First-principles data

Formula; Case; Theory; Remark; Oxygen-17 hyperfine interaction tensor eigenvalue closest to zero [MHz]; Principal component of A(¹⁷O) with the second-largest magnitude [MHz]; ¹⁷O principal hyperfine coupling constant (largest in magnitude) [MHz]; Core-polarisation term of the isotropic ¹⁷O HFCC [MHz]
ferroelectric orthorhombic HfO2; complex of interstitial hydrogen and interstitial hydrogen, charge +1, spin 1/2, about C1 symmetry, nucleus: O with 4 Hf at 2.11 to 2.29 Å, 2.66 Å from the atom with the most spin; HSE06; "this charge is never the stable one; the electron may be partly the host's own"; -10.2; -10.6; -35.7; 6.03